gas-phase dissociation Si(OMe)3(O2CH)⁻ → Si(OMe)2(O2CH)⁻ (rearranged) + OCH3 by ωB97M-V//ωB97X-D3(BJ) (remark: not checked against measurements; the ion is at best metastable) -> reaction energy for dissociation at 0 K 2.80 eV
gas-phase dissociation CoCl2(NCMe)⁻ (in loosely held pieces) → CoCl(NCMe) + Cl⁻, NCMe: acetonitrile by ωB97M-V//ωB97X-D3(BJ) (remark: not checked against measurements) -> reaction energy for dissociation at 0 K 2.01 eV
the gas-phase dissociation RhCp(cod)⁻ → Rh(cod) + Cp⁻, cod: 1,5-cyclooctadiene by ωB97M-V//ωB97X-D3(BJ) (remark: not checked against measurements; the ion is at best metastable) -> reaction energy for dissociation at 0 K 1.88 eV
gas-phase fragmentation of AlHCl2⁺ to Cl⁺ and neutral AlHCl by ωB97M-V//ωB97X-D3(BJ) (remark: not checked against measurements) -> reaction energy for dissociation at 0 K 6.97 eV
gas-phase fragmentation of GeCl2I2⁺ to Cl⁺ and neutral GeClI2 by ωB97M-V//ωB97X-D3(BJ) (remark: not checked against measurements) -> reaction energy for dissociation at 0 K 6.98 eV
gas-phase dissociation SnEt2Cl⁺ → SnEtCl⁺ + C2H5 by ωB97M-V//ωB97X-D3(BJ) (remark: not checked against measurements) -> reaction energy for dissociation at 0 K 2.61 eV
the gas-phase dissociation WF4(OH)⁺ → WF3(OH) + F⁺ by ωB97M-V//ωB97X-D3(BJ) (remark: not checked against measurements) -> reaction energy for dissociation at 0 K 13.60 eV
anion fragmentation (CoCl(OH)⁻ → CoCl + OH⁻, gas phase) by ωB97M-V//ωB97X-D3(BJ) (remark: not checked against measurements) -> reaction energy for dissociation at 0 K 4.21 eV